First-principles data

Formula  Space group  Method  Result
MgLu2S3  P-3m1  HSE03  computed electronic band gap 0.0 eV
Sc$_3$InO$_6$  R3, #146  r2SCAN  median optical transition energy E$_{med}$ 8.359 eV